Simulation summary

BaSi2 (P6/mmm), at 2 GPa by RPBE => lowest optical phonon at the zone centre (negative if imaginary) -63.36 cm⁻¹
indium aluminum phosphide (InAl2P3) (P3m1) by r²SCAN => lowest optical phonon at the zone centre (negative if imaginary) 68.83 cm⁻¹, mean electronic relative permittivity 7.946
Ge3Si5 (Cm), [100] axis strained uniaxially by +1.5% by PET-OMat-S (machine-learned potential) => lowest optical phonon at the zone centre (negative if imaginary) 79.14 cm⁻¹
ZrTiS2Se2 (P3m1), -4.5% biaxial (0001) strain at constant perpendicular cell length by PBE+D3(BJ) => lowest optical phonon at the zone centre (negative if imaginary) 43.89 cm⁻¹
hafnium niobium carbide (HfNb2C3) (C2/m) by SevenNet-l3i5 (machine-learned potential) => lowest optical phonon at the zone centre (negative if imaginary) 95.48 cm⁻¹
TiS (P63/mmc), +2.25% biaxial strain in the (0001) plane by GGA-PBE => lowest optical phonon at the zone centre (negative if imaginary) 232.5 cm⁻¹
yttrium scandium nitride (YSc4N5) (I4/mmm) by r²SCAN (remark: doubtful) => lowest optical phonon at the zone centre (negative if imaginary) 113.9 cm⁻¹
wurtzite ZnS (P63mc), -1.5% biaxial (0001) strain at constant perpendicular cell length by GGA-PBE => lowest optical phonon at the zone centre (negative if imaginary) 68.53 cm⁻¹, mean electronic relative permittivity 5.840 [observed: unstrained ZnS (phase not stated): electronic permittivity = 5.13 (single crystal, square of refractive index extrapolated to long wavelength, prism refraction)]
TiO2 (P6222), on the lattice of GeO2 by PET-OMat-S (machine-learned potential) => lowest optical phonon at the zone centre (negative if imaginary) -199.3 cm⁻¹
half-Heusler YNiBi, biaxial ε_∥ = -1.5%, (001) plane by revPBE => lowest optical phonon at the zone centre (negative if imaginary) 147.3 cm⁻¹
lanthanum aluminum oxide (LaAlO3) (Imma) by GGA-PBEsol => lowest optical phonon at the zone centre (negative if imaginary) 45.89 cm⁻¹, mean electronic relative permittivity 4.756, long-wavelength refractive index (mean over directions) 2.181 [observed: LaAlO3 (R-3c): refractive index = 2 (single crystal, at 611 nm); LaAlO3 (phase not stated): electronic permittivity = 4]
intermetallic MoCuCo2 (P4/mmm) by SevenNet-0 (machine-learned potential) (remark: doubtful: it relaxed to a cell whose proportions differ from the given one's by over 8%) => lowest optical phonon at the zone centre (negative if imaginary) 96.10 cm⁻¹